Computed values

With rev-vdW-DF2, we obtain for NH adsorbed on the Al/Rh termination of RhAl(110) a net charge of the adsorbed species by Bader analysis of -1.31 e, a ΔΦ (after minus before adsorption) at one adsorbate per 1.01 nm² of -0.33 eV and a highest unscaled harmonic adsorbate frequency ω_max of 3386 cm^-1.

With r2SCAN+rVV10, we obtain for SiMe3(NMe2) adsorbed on AlN(0001), with NH2 on three in four of the top Al atoms and NH3 on the rest (molecular adsorbate, areal density 1.00 nm⁻²) (remark: the slab has an unscreened polarization field) a net charge of the adsorbed species by Bader partitioning of 0.00 e and an adsorbate-induced shift of the vacuum level of -0.16 eV.

Calculations on CCHCHCCCHO/Ir(211) with rev-vdW-DF2 yield a net charge of the adsorbed species by Bader analysis of -0.88 e, a ΔΦ (after minus before adsorption) at one adsorbate per 1.09 nm² of -0.78 eV and a highest unscaled harmonic adsorbate frequency ω_max of 3060 cm^-1.

With rev-vdW-DF2, we obtain for BHBr adsorbed on W(110) a net charge of the adsorbed species by Bader analysis of -0.74 e, a ΔΦ (after minus before adsorption) at one adsorbate per 1.14 nm² of -0.19 eV and a highest unscaled harmonic adsorbate frequency ω_max of 1981 cm^-1.